* ordered Sr0.5Ca0.5TiO3 (I-42m), neutral Li interstitial, 40-atom supercell: PBE computed widest gap in the density of states around EF 2.348 eV, computed energy gap between occupied and unoccupied states 0.000 eV
* Cd2Li2Pd3Pt9 (Fmm2): r2SCAN mean density of states in a window of roughly ±0.4 eV centred on EF 0.719 states/eV per atom, alloy formation enthalpy from the P4/mmm parent compounds LiPt6Cd and LiPd6Cd -3.380 meV atom⁻¹
* ditungsten carbide(001) surface (Pbcn), 5.2 Å thick layer: r2SCAN computed bandgap 0.00 eV; vs observed: bulk W2C (orthorhombic, Pbcn): band gap = 0 eV (metallic, no gap)
* HgS5TeZn5 (P3m1), neutral vacancy on the S sublattice (site 5 of 5), relative to the pure elements, supercell of 36 atoms: PBE (remark: doubtful) defect formation enthalpy ΔHf 1.59 eV
* C2SiTa (P3m1): PBE a-axis length 3.216 Å, lattice parameter c 16.59 Å
* B2FeV (Amm2): PBE magnetic moment 0.44 Bohr magnetons per atom
* AsBInP (P3m1): PBEsol+D3(BJ) (remark: doubtful: it includes the strain energy of another functional's geometry) formation energy from the elements 0.18 eV per atom
* STaTe3W (Pm): PBE (remark: doubtful: it relaxed to a cell whose proportions differ from the given one's by over 8%) mean density of states in a window of roughly ±0.4 eV centred on EF 0.399 states/eV per atom
* bismuth selenide(100) surface (Pnma), 11.7 Å thick layer: PET-MAD-S 1.6 (machine-learned potential) γ_surf 0.11 J/m²
* 4H-zinc selenide(10-10) surface, 10.4 Å thick layer: HSE06@PBE computed bandgap 2.43 eV; vs observed: bulk ZnSe (zincblende, F-43m): band gap = 2.82 eV (0 K)
* ordered Hf0.5Zr0.5O2(110) surface (I41/a), 7.1 Å thick layer: HSE06@PBE computed lowest direct band-gap energy E_dir 5.650 eV
* GeSc2SeTe3 (Imm2), (100) surface, 14.3 Å film: PBE EA 4.25 eV
* AsGa2Rh5 (Pbam), neutral vacancy on the Rh sublattice (next to 2 As, 4 Ga and 8 Rh), 32-atom supercell: PBEsol mean density of states in a window of roughly ±0.4 eV centred on EF 0.532 states/eV per atom
* BiO2TeY(100) surface (I4mm), 7.8 Å thick layer: PBEsol computed lowest direct band-gap energy E_dir 1.292 eV
* Ti2VCN2 (Immm): PET-OMat-S (machine-learned potential) formation energy from the elements -1.28 eV per atom
* ordered Mg0.5Cd0.5S0.5Te0.375Se0.125 (Imm2): r2SCAN+rVV10 (remark: doubtful: it includes the strain energy of another functional's geometry) alloy formation enthalpy from the Pmm2 parent compounds MgCdSSe and MgCdSTe 5.935 meV atom⁻¹